Simulation summary

Bi2Sb2S3Te3, neutral vacant Te site (6-fold site) in a sheet, 20-atom cell, from the pure elements / PBEsol+D3(BJ) / ΔE_f: 1.35 eV
CsPO2H2 [Pnma], (100) surface, 12.7 Å film / v2-sregTM / electron affinity (EA): 0.66 eV
trigonal K2PtC6N6 [P-31m], substitutional Al impurity at the C site, 1 in 18 / HSE06 hybrid DFT / calculated maximum gap around the Fermi energy: 2.889 eV / calculated HOMO-LUMO gap: 2.889 eV / total magnetic moment per cell: 1 Bohr magnetons / largest atomic spin magnetic moment: 0.660 Bohr magnetons
La8PtAu2, (110) film, about 10 Å thick (on the ordered crystal's own axes), with Y for the outermost La / HSE06 hybrid DFT / DOS near E_F (about ±0.2 eV): 0.953 states/eV per atom
(10-11) rhombohedral FeNi6 surface [R-3], 12.3 Å film / r²SCAN+rVV10 (remark: doubtful: it includes the strain energy of another functional's geometry) / γ_surf: 2.96 J/m²
(1 0 0) orthorhombic CoNi3 surface [Imm2], 6.1 Å film / r2SCAN meta-GGA / magnetic moment per atom: 1.07 μ_B/atom
monoclinic CaSb2F12 [C2], neutral vacant F site (site 1 of 6), 45-atom cell / DFT-LDA / calculated maximum gap around the Fermi energy: 1.967 eV / calculated HOMO-LUMO gap: 0.613 eV
MgCd6ZnSe8 [I-4m2] / mBEEF / calculated maximum gap around the Fermi energy: 1.524 eV / calculated HOMO-LUMO gap: 1.524 eV
tetragonal UAsS [P4/nmm], neutral vacant As site, 24-atom cell / r2SCAN meta-GGA / DOS near E_F (about ±0.4 eV): 0.815 states/eV per atom / spin polarization near E_F: 81.29 % / largest atomic spin magnetic moment: 2.597 Bohr magnetons
Zr2Ge [P31m], neutral Zr vacancy (11-fold site), 27-atom cell / AM05 / DOS near E_F (about ±0.4 eV): 0.824 states/eV per atom
Fe5Si3 [P63/mcm], Al substituting for Fe (15-fold site), 1 in 20 / PET-OMat-S (machine-learned potential) / substitution energy: 0.10 eV
(1 0 1) tetragonal Fe4CoAl surface [P4/mmm], 10.7 Å film / r²SCAN+rVV10 (remark: doubtful: it includes the strain energy of another functional's geometry) / γ_surf: 2.60 J/m²
(1 0 0) tetragonal Ti2NbCN2 surface [I4mm], 6.1 Å film / BLYP (remark: doubtful: it includes the strain energy of another functional's geometry) / γ_surf: 2.45 J/m²
Mg2SeTe [R-3m], (11-20) surface, 10.0 Å film / MACE-MPA-0 (machine-learned potential) / γ_surf: 0.45 J/m²
AlB2-type molybdenum diboride, substitutional Zn impurity at the Mo site, 1 in 8 / PET-MAD-S 1.6 (machine-learned potential) / substitution energy: 1.25 eV
(1 0 0) tetragonal RbGdTe4 surface [P4/nbm], 13.5 Å film / TASK / largest atomic spin magnetic moment: 6.807 Bohr magnetons
(0 1 0) orthorhombic MgSc6Cu5 surface [Cmmm], 20.8 Å film / HSE06 hybrid DFT / calculated VBM–CBM gap: 0.00 eV
Cu2SnGeO6 [Pmm2] / TM (remark: doubtful: it includes the strain energy of another functional's geometry) / energy of mixing ΔE_mix (reference states: CuGeO3 and CuSnO3, both in space group Pmma): 64.20 meV atom⁻¹
orthorhombic ordered Cd0.25Zn0.75Se [Pmm2], neutral vacant Zn site (site 1 of 2), 32-atom cell / r2SCAN meta-GGA (remark: doubtful: the moment doesn't fit the electron count, so bands are partly filled on this k-mesh) / total magnetic moment per cell: 0.889 Bohr magnetons / largest atomic spin magnetic moment: 0.171 Bohr magnetons
Sc5CoNi4 [P4/mmm], (110) surface, 8.8 Å film / DFT (PBEsol) / DOS near E_F (about ±0.2 eV): 0.632 states/eV per atom / largest atomic spin magnetic moment: 0.000 Bohr magnetons
TiTa2Ru5Al2 [P4/mmm], (101) surface, 12.1 Å film / HISS (remark: doubtful: it includes the strain energy of another functional's geometry) / γ_surf: 3.44 J/m²
(1 0 0) tetragonal Np2Pt2In surface [P4/mbm], 3.8 Å film / DFT (PBEsol) / DOS near E_F (about ±0.2 eV): 3.300 states/eV per atom / spin polarization near E_F: 82.97 % / largest atomic spin magnetic moment: 3.943 Bohr magnetons
monoclinic Sn3Ge3Si [Cm], neutral Ge-on-Si antisite defect (site 1 of 2), 42-atom cell / rSCAN / calculated HOMO-LUMO gap: 0.000 eV
(1 0 0) tetragonal BaMnFeP2 surface [I-4m2], 3.8 Å film / HSE06 hybrid DFT / DOS near E_F (about ±0.2 eV): 0.147 states/eV per atom / spin polarization near E_F: 99.99 % / largest atomic spin magnetic moment: 3.999 Bohr magnetons
rhombohedral In7Te10 [R32] / r²SCAN+rVV10 (remark: doubtful: it includes the strain energy of another functional's geometry) / ΔH_f: -0.42 eV per atom
Nb3Ir [Pm-3n], Li substituting for Nb, 1 in 24 / r2SCAN meta-GGA / DOS near E_F (about ±0.4 eV): 0.647 states/eV per atom
monoclinic CsBiN [C2/m], substitutional P impurity at the N site, 1 in 8 / r2SCAN meta-GGA / DOS near E_F (about ±0.4 eV): 0.513 states/eV per atom
Nb3N [Pnma] / HSEsol / DOS near E_F (about ±0.4 eV): 0.325 states/eV per atom
cubic ordered Nb3In0.5Ga0.5 [Pm-3] / PBEsol+DMFT / largest persistent d-electron local moment in the paramagnet: 0.188 Bohr magnetons / maximum short-time (τ = 0) d-shell moment: 1.746 Bohr magnetons / quasiparticle mass enhancement: 1.143
triclinic BiInSb2Te6 [P1], neutral vacant Te site (site 3 of 6), 30-atom cell, from the pure elements / HSE06+D3(BJ) (remark: doubtful: it includes the strain energy of another functional's geometry) / ΔE_f: 1.99 eV
(1 1 0) tetragonal ZnAl surface [P4/mmm], 6.0 Å film / r2SCAN meta-GGA / γ_surf: 1.06 J/m²
tetragonal Ta2Mo5 [I4/mmm] / EAM (force field) / mean atomic volume: 16.2 Å³ per atom